Calculated properties

1. rhombohedral AgBiTe2 (R-3m): G0W0@HSE06 with spin-orbit coupling signed inversion gap at the G0W0 level (negative when bands are inverted) 0.47 eV, classification margin from one-shot GW 0.47 eV
2. Er2Cu(SO4)2(TeO3)2 (P-1): r2SCAN+U K_0 61 GPa
3. tetragonal AgGaGeTe4 (I-4): HSE06 hybrid DFT calculated bandgap 1.15 eV
4. rhombohedral Zn5Se4S (R3m): r2SCAN+D3, from the elastic constants polycrystalline longitudinal sound velocity 4.65 km s⁻¹, transverse elastic wave velocity v_t of the polycrystalline material 2.46 km s⁻¹, Debye temperature (T_D) derived from the elastic tensor 290 K
5. cubic NaAlO2 (Fd-3m): AFQMC on cohesion (with the RPA's size correction) AFQMC cohesive energy 5.11 eV/atom, correlation fraction of the cohesive energy (E_coh^corr/E_coh) 31 %
6. orthorhombic CaAl2Se2S2 (Cccm): r2SCAN meta-GGA total magnetic moment per atom 0.00 μB per atom
7. AgInI4 (P2/c), (100) surface: r2SCAN+rVV10 surface formation energy 0.22 J/m^2
8. monoclinic Hf2BeSi (1 1 -2) (P21/m): r2SCAN meta-GGA WF 4.28 eV
9. tetragonal Fe4Al3 (0 0 1) (I4/mmm): r2SCAN meta-GGA WF 3.89 eV
10. hexagonal Zr6CoAl2 (P-62m): r2SCAN meta-GGA H2 uptake by weight in the first reaction step 0.36 %
11. monoclinic Na3FeO3 (Cc): r2SCAN+U total magnetic moment per atom 0.00 μB per atom
12. monoclinic Mg2Ge2As3P (C2): r2SCAN meta-GGA density 3.89 g/cm³, energy relative to competing phases 12 meV atom⁻¹, crystal binding energy relative to isolated atoms 3.26 eV/atom